Calculated properties

Compound, Space group, Case, Theory, Remark, Result, experimental value
AgIn2SbTe2, "I-4m2, tetragonal", -, Boltzmann equation in r²SCAN+rVV10, -, "relative coherence contribution to the lattice thermal conductivity at 300 K (BTE, r2SCAN) 3.79 %; max/min LTC anisotropy at 300 K (DFT-r2SCAN + BTE) 1.61; worst-direction phonon thermal conductivity kph at 300 K (Boltzmann transport, r2SCAN) 1.55 W/m-K; average phonon broadening relative to mode frequency at 300 K from the BTE with the r2SCAN functional 3.63 %; directionally averaged lattice thermal conductivity κL at 300 K from the r2SCAN phonon BTE 2.19 W/m-K", -
La2Sc2O, "P4/mmm, tetragonal", -, r²SCAN+rVV10, -, G 47 GPa; modulus of elasticity 113 GPa, -
SrLa4Si3O13, "P63, hexagonal", -, "MPB, on r²SCAN with the gap of HSE06", -, minimum wavelength for anomalous GVD in a waveguide 569 nm, -
Ba2ZnTeO6, "Fm-3m, cubic", -, DFT-r2SCAN, -, G 60 GPa; modulus of elasticity 156 GPa, -
ScRhH3, "Cmcm, orthorhombic", -, DFT-r2SCAN, -, magnetization M 0.00 μB/atom, -
B20 RuGe, -, -, Boltzmann equation in r²SCAN, -, "max/min LTC anisotropy at 300 K (DFT-r2SCAN + BTE) 1.00; worst-direction phonon thermal conductivity kph at 300 K (Boltzmann transport, r2SCAN) 8.95 W/m-K; mean relative phonon linewidth at 300 K (r2SCAN) 0.7 %; directionally averaged lattice thermal conductivity κL at 300 K from the r2SCAN phonon BTE 8.95 W/m-K", -
Nb2CuSi2, Immm, -, r²SCAN+rVV10, -, G 114 GPa; modulus of elasticity 288 GPa, -
TmRh3C, "Pm-3m, cubic", -, DFT-r2SCAN, 4f moments left out, magnetization M 0.00 μB/atom, -
Ag2BeSnS4, "I-42m, tetragonal", -, phonons at Γ and the response to a field (r²SCAN), -, DC dielectric constant specified in the AMSET settings 9.5; effective polar optical phonon energy 35 meV, -
RbGd2CuS4, "Cmcm, orthorhombic", -, DFT-HSE06, -, theoretical E_gap 1.96 eV, -
MgZnPtO4, "Imma, orthorhombic", -, DFT-r2SCAN, -, mass per unit volume 7.53 g/cm³; energy relative to the most stable decomposition products -25 meV/atom; atomisation energy per atom 4.54 eV/atom, -
PtIrTe3, "R-3m, rhombohedral", -, vdW-DF3-opt2, -, mass per unit volume 10.73 g/cm³; energy relative to the most stable decomposition products 55 meV/atom; total DOS at the Fermi energy 0.58 per eV per atom, -
Fe3Rh5, "Cmmm, orthorhombic", -, DFT-r2SCAN, the magnetic order is undecided, magnetization M 1.65 μB/atom, -
GdMoO5, "P21/c, monoclinic", (010) facet, DFT-r2SCAN, -, VBM depth below vacuum 7.41 eV, -
Ba2CuO2Cl, "R-3m, rhombohedral", -, DFT-HSE06, without LO-TO splitting, ω_max(Γ) 635 cm^-1, -
BaCu2Te2, "Pnma, orthorhombic", temperature: 300, "Boltzmann equation in PET-MAD, on a structure that the potential relaxed and DFT didn't", -, "directionally averaged lattice contribution to the thermal conductivity at 300 K (MLFF + BTE) 0.66 W/m-K; highest principal lattice thermal conductivity at 300 K from the Peierls–Boltzmann equation with a machine-learned force field 0.82 W/m-K; lattice contribution to the thermal conductivity at 300 K, minimized over direction (Boltzmann equation, ML interatomic potential) 0.53 W/m-K; lattice thermal conductivity anisotropy ratio κ_max/κ_min at 300 K (BTE, machine-learned potential) 1.55; isotopically pure mean κL at 300 K (MLIP, BTE) 0.66 W/m-K; mode-averaged relative phonon linewidth ⟨Γ/ω⟩ (MLFF + BTE, 300 K) 6.23 %", "thermal conductivity = 2.3 W/(m K) (300 K, as-prepared, degenerate semiconductor, probably Cu-deficient)"
Rb2BaBr4, "I-42d, tetragonal", -, r²SCAN+rVV10, -, magnetization M 0.00 μB/atom, -
Pu2Si3, "Fmmm, orthorhombic", "wavelength: 555, thickness: 200", DFT-r2SCAN, -, "b* 2; metric chroma (C*) 2; solar absorptivity of a planar surface 50 %; T_vis (daylight, 200 nm thick film) 0.00 %; width of the spectral range with hyperbolic behavior 0.00 eV; ΔR between polarizations at 555 nm 5 points", -
orthorhombic strontium zirconium trioxide, "Pnma, orthorhombic", -, G0W0@r²SCAN (with r²SCAN's spin-orbit coupling added), -, theoretical minimum direct band gap (G0W0+SOC) 5.93 eV; theoretical difference between the direct and fundamental band gaps (G0W0+SOC) 0.03 eV, -
potassium yttrium double tungstate (KYW2O8), "C2/m, monoclinic", -, "an independent-particle absorption spectrum (r²SCAN, shifted to HSE06's gap)", -, theoretical absorption onset relative to the band gap 0.08 eV; Δn at 589 nm 0.019; index of refraction at 589 nm 2.08, "KYW2O8 (phase not stated): refractive index = 2.053 (single crystal, at 1060 nm, greatest principal value, from Sellmeier fit)"
potassium vanadium trioxide (KVO3), "Pbcm, orthorhombic", -, DFT-HSE06, -, formation energy from the elements -2.41 eV/atom, "formation enthalpy = -1170 kJ/mol, or -2.425 eV/atom (orthorhombic)"
CuMgGaSe3, "Cm, monoclinic", -, r²SCAN+rVV10, -, mass per unit volume 4.74 g/cm³; energy relative to the most stable decomposition products 42 meV/atom; atomisation energy per atom 3.67 eV/atom, -
(CH8N5)(C4N5), "P21, monoclinic", -, an optimally tuned hybrid, -, theoretical E_gap 6.76 eV, -
SbS, "P-3m1, trigonal", -, rev-vdW-DF2, -, mean atomic volume 25.6 A^3/atom, -